diamond cubic elemental silicon (Fd-3m, cubic), nearest-neighbor C_i–S_Si pair, charge +1, spin 1/2, about Cs symmetry, nucleus: Si with 4 Si at 2.35 Å, 5.43 Å from the atom with the most spin, mean of 2 alike
functional: r2SCAN on HSE06 geometries
net spin on the atom (in its Voronoi cell): 0.008 electrons

m-hafnium(IV) oxide, nearest-neighbor H_i–V_O pair, charge -2, spin 1/2, on the O site with 4 Hf at a mean 2.20 Å, about C1 symmetry, nucleus: Hf with 6 O at 2.09 to 2.27 Å, with the most spin
functional: HSE06
net spin on the atom (in its Voronoi cell): 0.246 electrons
net s spin on the atom (in its PAW sphere): 0.001 electrons
net p spin on the atom (in its PAW sphere): 0.003 electrons
net d spin on the atom (in its PAW sphere): 0.176 electrons

4H-carborundum, nearest-neighbor V_C–Si_C pair, 4H polytype, charge +1, spin 1/2, on the quasi-cubic site of C and the quasi-cubic site of C, about C1 symmetry, nucleus: Si with 4 Si at 2.16 to 2.21 Å, part of the defect, 3.5 Å from the atom with the most spin
functional: PBEsol on HSE06 geometries
net spin on the atom (in its Voronoi cell): 0.028 electrons

beta-Si3N4 (P63/m), interstitial Fe, charge -2, spin 1, about Cs symmetry, nucleus: Fe with 4 Si at 2.29 to 2.42 Å and 3 N at 2.37 to 2.45 Å, part of the defect and with the most spin
functional: PBEsol on HSE06 geometries
net spin on the atom (in its Voronoi cell): 2.096 electrons